Calculations on W2MoO9 (P-3m1) (biaxially strained by +1.2% in the (11-20) plane) with HSE06@PBE yield a calculated smallest direct gap of 2.161 eV.